First-principles data

PBEsol ΔSCF on r2SCAN+rVV10 geometries gives an N atom (in a molecule with no bond to the surface; bonded to N and C) of intact adsorbed benzotriazole on ruthenium (0001) bearing a complete H adlayer in the fcc positions (at a coverage of 0.99/nm²) (remark: its lab check passed, but had no case like this; a charge-transfer final state, so the main line may lie higher) a N 1s core-level binding energy relative to E$_{F}$ (calibrated against one experimental peak) of 398.80 eV. r2SCAN+rVV10 gives the reaction Ge-H* + Ti(NMe2)4 → Ge-Ti(NMe2)3* + HNMe2 (ligand exchange on a hydrogen-ended surface) on H-ended Ge(111), one H bonded to each top-layer Ge atom (1.25 nm² slab cell) a change in zero-point energy from the separated reactants to the separated products of 0.11 eV. PBEsol ΔSCF on r2SCAN+rVV10 geometries gives an O atom (bonded to C, and to La of the surface; one of 3 alike) of intact adsorbed Mo(CO)6 on pristine hexagonal La$_{2}$O$_{3}$(0001) (at a coverage of 0.83/nm²) (remark: its lab check passed, but had no case like this; a bond of the surface opens; a little less sure, as it converged slowly) an O 1s binding energy (referenced to the vacuum level of the adsorbate-free surface, calibrated to one measured line) of 537.55 eV. r2SCAN+rVV10 predicts that a parallel-stacked MoSi$_{2}$N$_{4}$ bilayer on the sliding path from AbBcBbA BcCaCcB to AbBcBbA CaAbAaC stacking (P$_{⊥}$ = 8 GPa, sites bottom → top, anions uppercase) (remark: not checked against measurements) has an E$_{DW}$ (shear wall, FK model) of 2.832 eV/nm, a formation energy of a tensile domain wall within the FK model of 4.749 eV/nm and a tensile domain wall thickness in the FK model of 6.91 nm. DD-PBE0 on HSE06 geometries gives copper incorporated on the zinc sublattice adjacent to magnesium incorporated on the zinc sublattice in ZnO (zinc monoxide) (charge +1, spin 1, about C1 symmetry, nucleus: Cu with 4 O at 1.89 to 1.90 Å, part of the defect and with the most spin) (remark: not checked against measurements) a copper-63 quadrupolar coupling constant of -60.2 MHz. LC-ωPBE-D3(BJ)/SMD//B3LYP-D4 gives Ta-O bond breaking by F⁻(aq) in Ta$_{2}$O$_{5}$ modeled as a TaO(OH)$_{2}$-OTaO(OH)$_{2}$ cluster (2 additional explicit water molecules, 1 M etchant, pathway in which the metal first binds the incoming group) (remark: this method missed its lab check; rough, as its top isn't a saddle; the metal has fewer neighbors than in many solids, so may react far more easily than its film; the metal may hold too few waters; ωB97M-V's barriers on metals are below measured ones; forms with a further bridge, which can be much lower, were left out) a Gibbs free energy barrier at 25 °C (largest rise from the reactants or any preceding minimum) of 40.7 kJ mol⁻¹ and a decadic logarithm of the Eyring–Polanyi rate per bond in s⁻¹ at 25 °C with etchant at 1 mol dm⁻³ of 5.7. rev-vdW-DF2 predicts that the reaction AlCl* → Al* + Cl* on Al/Cu-terminated η2-CuAl(001) (axes b < c < a) (remark: this method puts whole depositions too far uphill) has a reaction energy with each species adsorbed separately of -0.11 eV. RPBE ΔSCF on r2SCAN+rVV10 geometries gives an O atom (bonded to H and C) of intact adsorbed acetic acid on adsorbate-free Pd(111) (at a coverage of 0.95/nm²) an O 1s core-level binding energy relative to E$_{F}$ (calibrated against one experimental peak) of 532.92 eV. hybrid DFT (HSE06) predicts that nitrogen incorporated on the phosphorus sublattice adjacent to sulfur incorporated on the phosphorus sublattice in GaP (gallium monophosphide) (charge 0, spin 1/2, about Cs symmetry, nucleus: S with 4 Ga at 2.40 to 2.59 Å, part of the defect, 2.59 Å from the atom with the most spin) (remark: this charge is never the stable one) has a ³³S quadrupolar coupling constant C$_{Q}$ of 6.01 MHz, an EFG asymmetry parameter η of 0.21, an atomic spin population (Voronoi partitioning) of 0.058 electrons, a site-projected net spin of s character (PAW sphere) of 0.016 electrons, a local p-channel spin population (PAW-sphere projection) of 0.011 electrons and a d-orbital spin population in the atom's PAW sphere of 0.005 electrons. r2SCAN molecular dynamics predicts that the recoil ejection of S from the surface of HfO$_{2}$($\bar{1}$11) (monoclinic phase), bare surface modified by O → S exchange at 3.1 nm⁻² (sulfur at the very top of the slab, attached through 2 S–Hf bonds, recoiling perpendicularly outward, 0 K, 1.31 nm² cell) (remark: not checked against measurements; from the kinematics of one elastic head-on hit from behind, so not a sputtering threshold) has a He ion energy required to give the threshold recoil in a head-on elastic collision of 19.7 eV, a Ne ion energy required to give the threshold recoil in a head-on elastic collision of 8.19 eV, an Ar ion energy required to give the threshold recoil in a head-on elastic collision of 7.86 eV, a Kr ion energy required to give the threshold recoil in a head-on elastic collision of 9.70 eV, a Xe ion energy required to give the threshold recoil in a head-on elastic collision of 12.3 eV and a knock-on threshold (incident electron energy) of 103 keV. DD-PBE0 gives Cl_O in amorphous Ga-Zn oxide (Ga:Zn = 1:5) (on a host O site, original nearest neighbours Ga (1.82 Å), Ga (1.84 Å) and Zn (1.98 Å)) (remark: a learned potential made the glass; not checked against measurements; one site in one model) a Fermi level, counted upwards from the conduction band minimum, at which the ion takes two electrons and parts into a neutral O vacancy and a distant ion (charge +1) of -0.49 eV. RPBE on r2SCAN+rVV10 geometries gives a short-circuited Mo(110)/wurtzite Al$_{0.67}$Sc$_{0.33}$N(0001)/Mo(110) capacitor (8 cation planes thick, ordered alloy with zigzag chains of the rarer cation, bcc Mo strained to fit the film, single domain, with 1/3 O added for each outermost cation at its top interface) (remark: not checked against measurements; an interface reacted) an average electron barrier of the two contacts, poled up minus poled down of -0.28 eV and an areal energy difference ΔE/A (polarised up minus polarised down) of -0.65 J m⁻². RPBE//rev-vdW-DF2 gives the reaction Rh(hfac)(CO)2* + O* → Rh(CF3C(O)CC(CF3)O)(CO)2* + OH* on Rh(211) precovered with 5.6 O per nm² (1.78 nm² cell, hfac: hexafluoroacetylacetonate) (remark: the layer rearranges into a higher form than its reference, and a lower one may exist) an energy barrier measured from the isolated adsorbed reactants of 2.82 eV. ωB97M-V//ωB97X-D3(BJ) predicts that the oxidative addition PtCl₂(CO)(g) + H₂S(g) → PtH(SH)Cl₂(CO)(g) (remark: this method missed its lab check on activation energies; the saddle lies below the product) has an activation enthalpy at 298 K relative to the separated reactants on the singlet surface of -21.9 kJ mol⁻¹. DFT (r2SCAN) predicts that the 13 non-hydroxyl O atoms (those within 4 Å of the defect) at interstitial H (charge -1; as a hydroxyl; nearest metals Zn at 2.4 Å, Zn at 2.4 Å, Zn at 2.5 Å, Zn at 2.6 Å and Ga at 2.7 Å) in amorphous ternary oxide containing gallium and zinc in a mole ratio of 1 to 1 (remark: not checked against measurements; a learned potential made the glass; metals trap two of the electrons; includes a lasting rearrangement of the glass; without the cell's charged background, about 0.2 eV higher per unit of positive charge) has an initial-state ⟨E$_{B}$(defect) − E$_{B}$(no defect)⟩ for the O 1s level of the same atoms of -0.11 eV. hybrid DFT (HSE06) gives an interstitial antimony atom in GaAs (gallium monoarsenide) (in the lowest-energy configuration along its migration path) (remark: a rival form or path lies close; the same calculation in r2SCAN missed its lab check) a lowest principal value of the force dipole tensor at defect charge q = +1, Fermi level at the top of the valence band (positive when it dilates the crystal) of 11.9 eV, a P$_{2}$ (principal elastic dipole components ordered P$_{1}$ ≤ P$_{2}$ ≤ P$_{3}$, positive = expansive), q = +1, E$_{F}$ = E$_{VBM}$ of 15.2 eV and a highest principal component of the elastic dipole tensor, P$_{max}$ (charge state +1, Fermi level at the valence band maximum, positive for expansion of the host) of 26.3 eV. DFT (r2SCAN) predicts that an O atom (bonded to 3 In; 3.58 Å from the defect) at an O vacancy holding one H (charge -1; as H on metal; the missing O was bonded to 3 In and 1 Zn; nearest metals Zn at 1.7 Å, In at 1.9 Å, In at 2.0 Å, In at 2.4 Å and Ga at 3.7 Å) in amorphous mixed oxide of indium, gallium and zinc in the atomic proportions 2:1:1 (remark: not checked against measurements; a learned potential made the glass; it may ionize in a larger cell; metals trap two of the electrons, and in HSE06 such forms are almost never as stable as charge +1; without the cell's charged background, about 0.2 eV higher per unit of positive charge; with the core hole its sign may differ) has an initial-state O 1s binding energy relative to the average for oxygen in the defect-free film of -0.66 eV and an O 1s binding energy shift without final-state effects, relative to the same atom in the absence of the defect of -0.33 eV. harmonic transition-state theory on r2SCAN+rVV10//rev-vdW-DF2 gives ligand dissociation on Al/Co-terminated CoAl(110) (*Al(N(CH$_{3}$)$_{2}$)(Cp) → *Al(Cp) + *N(CH$_{3}$)$_{2}$) (remark: the same calculation in rev-vdW-DF2 missed its lab check on barriers; an adsorbate's ring lies on the surface, and has nearly left its metal; the slab's lower magnetic state isn't used) a log10 of the forward rate constant in s⁻¹ at 200 °C of -2.0, a log10 of the forward rate constant in s⁻¹ at 300 °C of 0.8 and a log10 of the forward rate constant in s⁻¹ at 400 °C of 2.7. HSE06-D3(BJ) on r2SCAN+rVV10 geometries gives one H atom on a suspended h-BN monolayer with a B-centred tetravacancy (the B and its three nearest neighbours removed) (remark: r2SCAN+rVV10 missed the one such barrier measured; bonds of the sheet break open; partly strain, at r2SCAN+rVV10's lattice constant) a TS energy for crossing the sheet (free-atom reference) of -1.40 eV, a saddle-point energy for passage through the sheet, referenced to ½ H$_{2}$ of 0.86 eV and a penetration TS energy referenced to an adatom on the defect-free sheet of -1.38 eV. DFT (r2SCAN) gives indium diffusing by the vacancy mechanism in V$_{2}$N (divanadium nitride) [P$\bar{3}$1m] (replacing vanadium, with a vanadium-site vacancy as its partner) (remark: this method missed its lab check) a Q at fixed vacancy concentration of 2.21 eV. ωB97X-D3(BJ) gives the gas-phase protonolysis Sn(N(CH$_{3}$)$_{2}$)4 + CH$_{3}$OH → Sn(N(CH$_{3}$)$_{2}$)3(CH$_{3}$O) + HN(CH$_{3}$)$_{2}$ a distance between the newly bonded Sn and O atoms in the first product of 1.96 Å, a MBO of the newly formed Sn–O bond in product 1 of 0.86, a partial atomic charge (Hirshfeld) on Sn in product 1 of 0.69 e, a length of the new hydrogen–nitrogen bond in the second reaction product of 1.01 Å and a Mayer bond order between the newly bonded H and N atoms in the second product of 0.98. r2SCAN on r2SCAN+rVV10 geometries predicts that a B atom (in a molecule with no bond to the surface; bonded to 3 O) of intact adsorbed B(OEt)3 on (101) face of alpha-cristobalite SiO$_{2}$ carrying 4.9 hydroxyls per square nanometre as single silanols (at a coverage of 0.61/nm²) has a Q$_{Bader}$ of B (ground state) of 2.36 e, a B Bader charge (core-hole state, incl. hole charge) of 2.08 e and an adsorbate Bader electron gain in the core-hole state (overstates charge transfer) of 0.08. r2SCAN+rVV10//rev-vdW-DF2 predicts that SiHCl3 adsorbed on Si-terminated C54-TiSi2(111) precovered with 3.9 (Cp) per nm² (simulation cell of 1.82 nm² in the surface plane) (remark: the same calculation in rev-vdW-DF2 missed its lab check on clean surfaces; the layer has a lower arrangement that the search missed) has an adsorbate binding energy (negative = attractive) of -0.40 eV. DFT-PBEsol predicts that Mg migration by the vacancy mechanism in zinc-blende ZnS [F-43m] (path: the lowest for long-range travel, on Zn's site, paired with a vacancy of Zn, charge -2) (remark: a rival form or path lies close; not checked against measurements) has a lowest principal component of the activation elastic dipole tensor, transition state minus the orientation average of the ground state (positive if the crystal expands) of -5.4 eV, an intermediate principal value of the saddle-point elastic dipole tensor relative to the orientation-averaged ground state (positive = expansive) of -1.2 eV and a highest principal value of the activation elastic dipole tensor (saddle point minus orientation-averaged ground state, positive for expansion) of 2.2 eV.